[DFT-r2SCAN] SrCoGe2 (space group R-3m): magnetisation μ0M = 0.13 T, spin polarization ratio at the Fermi level = -47 %
[r2SCAN+rVV10] Ce4RuAt5 (space group C2/m): me* along b = 1.5 m0, electron effective mass at 8° from the a axis = 7.3 m0, electron effective mass along a direction 8° from the reciprocal axis c* = 12 m0
[r2SCAN+rVV10] C2H8AsNO3 (space group P21): average electron effective mass = 2.50 m0
[DFT-r2SCAN] TaFe2Zn (space group Fm-3m): R at λ = 450 nm = 46 %, R at λ = 550 nm = 48 %, R at λ = 633 nm = 52 %, R at λ = 650 nm = 53 %
[DFT-r2SCAN] LaNiSi2 (space group Cmcm): volume-specific absorption cross-section σ_abs/V of a small sphere in H₂O (400–700 nm) = 16 μm²/μm³, volume-specific absorption cross-section σ_abs/V of a small sphere in H₂O (700–1350 nm) = 6.8 μm²/μm³
[r2SCAN+U] MgZn2MnO4 (space group I-42m): nearest-neighbour Mg–O distance = 1.96 angstrom, nearest-neighbour Zn–O distance = 1.98 angstrom, nearest-neighbour Mn–O distance = 2.05 angstrom
[DFT-r2SCAN] VNiRh2 (space group P4/mmm): bare Drude plasma energy = 4.37 eV, minimum principal-axis bare plasma energy ħω_p,min = 3.94 eV, energy of the lowest plasmon mode = 9.49 eV, localized surface plasmon resonance quality factor −ε1/ε2 at 633 nm = 0.24, solar-weighted absorptance of an optically thick sample = 30 %, VLT (10 nm film) = 8 %
[DFT-r2SCAN] MgHf4InC2 (space group P-6m2): bare Drude plasma energy = 4.03 eV, minimum principal-axis bare plasma energy ħω_p,min = 1.65 eV, energy of the lowest plasmon mode = 15.33 eV, solar-weighted absorptance of an optically thick sample = 47 %, VLT (10 nm film) = 32 %, hyperbolic bandwidth = 0.00 eV